Simulation summary

[r²SCAN ΔSCF on r²SCAN+rVV10 geometries] hydroxylated monoclinic HfO2(001) surface (7.6 bridging OH/nm²), C atom (bonded to 3 F and C; C-F 1.33 to 1.37 Å, C-C 1.53 Å) of intact adsorbed hexafluoroacetylacetone (enol), surface concentration Γ = 0.95 nm⁻² (remark: its lab check passed, but had no case like this; at best metastable, as a reacted form is lower): EB(C 1s) (adsorbate-free surface E_vac = 0, calibrated to one experimental line) = 297.24 eV
[r²SCAN ΔSCF on r²SCAN+rVV10 geometries] α-cristobalite SiO2(101) surface with 4.9 single silanol groups per nm², C atom (in C10H10LaO3; bonded to H, 2 C and La; C-C 1.42 to 1.51 Å, C-La 2.68 Å) of the adsorbed product of the step O-La(C5H5)2* + O3 → O-La(C5H5)(C5H5O3)* (earlier: LaCp3 binds at O-H and loses Cp as CpH), surface concentration Γ = 0.61 nm⁻² (remark: its lab check passed, but had no case like this; the product may have lower forms): EB(C 1s) (adsorbate-free surface E_vac = 0, calibrated to one experimental line) = 288.50 eV